At the DFT-PBEsol level, YZrB4 in P6/mmm shows a compression modulus of 208 GPa. According to DFT-PBEsol, Ba2GeO2Te2 in P2_1/m has a compression modulus of 39 GPa. According to DFT-PBEsol, MgCdZnO3 in P2/m has a compression modulus of 160 GPa. According to MACE-MPA-0 (machine-learned potential), Hf6ZrTi2 in P6/mmm has a compression modulus of 125 GPa. According to MACE-MPA-0 (machine-learned potential), Ni4Cu3Al7 in Amm2 has a compression modulus of 153 GPa. At the DFT-PBEsol level, MgLa3Al2 in P-3m1 shows a compression modulus of 46 GPa. At the PET-OMAD-S (machine-learned potential) level, NbMo3As6 in Cm shows a compression modulus of 120 GPa. According to PET-OMat-S (machine-learned potential), Sc3Cu2Zn in P4/mmm has a compression modulus of 79 GPa.